Compound & Symmetry & Method & Calculated lowest direct G₀W₀ quasiparticle gap including SOC [eV] & Calculated ΔE$_{g}$ (direct minus fundamental, SOC-corrected G0W0) [eV] \\
\hline
Pt2HfS6 & P-31m & G0W0 from r²SCAN (with r²SCAN's spin-orbit coupling added) & 2.18 & 0.15 \\
PtSiS & P213 & G0W0 from r²SCAN (with r²SCAN's spin-orbit coupling added) & 2.15 & 0.21 \\
GaGe$_{2}$P & No. 122 & G0W0 from r²SCAN (with r²SCAN's spin-orbit coupling added) & 1.23 & 0.24 \\
cinnabar CdTe & - & G0W0 from r²SCAN (with r²SCAN's spin-orbit coupling added) & 1.18 & 0.09 \\